Simulation summary

Ba4 In1 Mg1 in #123, (110)-oriented surface, 9.0 Å film; r2SCAN; calculated energy gap: 0.00 eV
Co2 Eu1 P2 in #139; r2SCAN (remark: doubtful: it relaxed to a cell whose proportions differ from the given one's by over 8%); density of states within about 0.4 eV of the Fermi energy: 0.979 states/eV per atom; DOS spin polarization near E_F: 58.03 %; largest single-site spin moment (m_max): 6.798 Bohr magnetons
Sr3Pd7Al2 in R-3m; PBEsol; calculated energy gap: 0.00 eV
plutonium(III) oxysulfide in #164, P_S defect, 1 in 6; PBEsol; substitution energy: 1.37 eV
Sc2Co3Al in P63/mmc, (10-10) surface, 13.0 Å film; PBEsol; surface formation energy: 2.28 J/m2
Al1 B8 Ta3 in #191, Nb_Ta defect (site 1 of 2), 1 in 12; r2SCAN; substitution energy: -0.24 eV
Zr4NiGe in I422, (100) surface, 13.0 Å film; LDA; work function φ: 3.30 eV
In2 Mg1 Rh1 in #63; HSE06; density of states within about 0.4 eV of the Fermi energy: 0.298 states/eV per atom
Cu2 Ga2 S2 Se3 Zn1 in #8; mTASK; calculated energy gap: 1.15 eV
Ge5 Sn1 in #8, neutral Sn_Ge defect (site 10 of 10), 36-atom cell, Ge-rich; LDA (remark: doubtful: it includes the strain energy of another functional's geometry); formation energy E_f: -0.25 eV
Li1 Ni1 Sc1 Si1 in #216, Pb_Si defect, 1 in 8; HSE06; calculated largest gap near E_F: 0.830 eV; calculated energy gap between occupied and unoccupied states: 0.830 eV
Au1 Ca1 Ge1 Y1 in #216; r2SCAN; mean atomic volume: 23.2 Å³ per atom
chromia, (010)-oriented film, about 8 Å thick; r2SCAN (remark: not the ground state); E_vac − E_CBM: 3.42 eV
As1 In2 P1 in #8; r2SCAN; calculated largest gap near E_F: 0.521 eV; calculated energy gap between occupied and unoccupied states: 0.521 eV
Cd1 Hg1 S1 Se1 in #156, I_S defect (next to 4 Cd), 1 in 9; r2SCAN; substitution energy: 0.80 eV
Hf4 Sb2 V1 Zr2 in #38; r2SCAN; density of states within about 0.4 eV of the Fermi energy: 0.760 states/eV per atom; max. Γ phonon freq. (computed cell): 276.7 cm-1; mixing energy relative to Zr6VSb2 and Hf6VSb2 in the P-62m structure: 25.35 meV atom⁻¹
Bi1 Ca1 I1 O2 in #107, (100)-oriented surface, 6.0 Å film; HISS+SOC; calculated energy gap: 1.36 eV
Ag4 Co1 Sc5 in #123; PBEsol; polycrystalline shear wave velocity: 2.294 km/s; Debye temperature from elastic constants: 290.7 K
Ag1 In3 P2 Te2 in #115, Pb_In defect (next to 2 P and 2 Te), 1 in 12; HSE06; calculated energy gap between occupied and unoccupied states: 0.000 eV
Cd4 Cs2 K1 P4 Rb1 in #12; PBEsol; electron effective mass: 0.04 m0
Ge8 Si1 Sn3 in #156, P_Ge defect (site 4 of 8), 1 in 24; r²SCAN+SOC (remark: doubtful); substitution energy: 0.06 eV
C1 Hf5 O2 Zr1 in #8; r2SCAN; average distance d_avg from Zr to the 3 nearest atoms: 2.296 angstrom; average distance d_avg from Hf to the 3 nearest atoms: 2.273 angstrom
Co1 O3 Pt1 in #65; r²SCAN-L; density of states within about 0.4 eV of the Fermi energy: 0.305 states/eV per atom; DOS spin polarization near E_F: -63.46 %; largest single-site spin moment (m_max): 2.573 Bohr magnetons
As4 Mg1 in #14; evGW0@r²SCAN; median photon energy of the optical transitions: 4.363 eV